First-principles data

compound; symmetry; theory; result
Ni3Cu3Te; C2/m; r²SCAN; "density 8.40 g/cm³; energy above competing phases 29 meV/atom; cohesive energy 4.02 eV/atom; states at Fermi level 0.67 per eV per atom"
AlZr3N5; C2/m; r²SCAN; "density 5.35 g/cm³; energy above competing phases 69 meV/atom; cohesive energy 6.65 eV/atom"
Zr2VSi; P-42_1m; r²SCAN; "density 5.98 g/cm³; energy above competing phases 53 meV/atom; cohesive energy 5.75 eV/atom; states at Fermi level 0.64 per eV per atom"
Zn2MoO5; P2_1/c; r²SCAN; "density 4.99 g/cm³; energy above competing phases 76 meV/atom; cohesive energy 4.67 eV/atom"
NdTiTe3; Pnma; r2SCAN+rVV10; "density 6.94 g/cm³; energy above competing phases 40 meV/atom; states at Fermi level 0.19 per eV per atom"
Mn3C6N8S3; P-6; r2SCAN+rVV10; "density 2.56 g/cm³; energy above competing phases 327 meV/atom; cohesive energy 5.23 eV/atom"
Nb2SeS2; P6322; r2SCAN+rVV10; "density 5.71 g/cm³; energy above competing phases 12 meV/atom; cohesive energy 5.73 eV/atom"
MnFeGe2; P6/mmm; r²SCAN; "density 7.14 g/cm³; energy above competing phases 77 meV/atom; cohesive energy 3.95 eV/atom; states at Fermi level 0.41 per eV per atom"
lithium chromium oxide; Cmc2_1; r2SCAN+U; "density 4.23 g/cm³; energy above competing phases 33 meV/atom"
Ni2Fe2O3(SeO3)2; P321; r2SCAN+U+rVV10; "density 4.93 g/cm³; energy above competing phases 38 meV/atom"
lanthanum monofluoride; P-3; r²SCAN; "density 6.12 g/cm³; energy above competing phases 53 meV/atom; cohesive energy 5.36 eV/atom; states at Fermi level 0.30 per eV per atom"
HgGaAsTe; P3m1; r²SCAN; "density 6.90 g/cm³; energy above competing phases 116 meV/atom; cohesive energy 2.32 eV/atom; states at Fermi level 0.04 per eV per atom"